{"compound": "CrAg₃Te₄", "space_group": "Ima2, #46", "method": "HSE06", "theoretical energy band gap [eV]": 0.0}
{"compound": "copper zinc silicon selenide", "space_group": "Pmn2₁, #31", "system": "at 0.5 GPa", "observed": "Cu2ZnSiSe4 (wurtz-stannite, Pmn21) at ambient pressure: smallest direct gap = 2.35 eV (300 K)", "method": "HSE12", "theoretical minimum direct band gap [eV]": 2.105, "median ħω of optical transitions [eV]": 6.541}
{"compound": "CsCrTe2", "space_group": "R3m", "system": "at 1 GPa", "method": "SCAN", "net magnetic moment μ [Bohr magnetons per atom]": 0.8}
{"compound": "ZnMgAsO₄F", "space_group": "C2/c, #15", "method": "HSE06", "theoretical energy band gap [eV]": 4.8}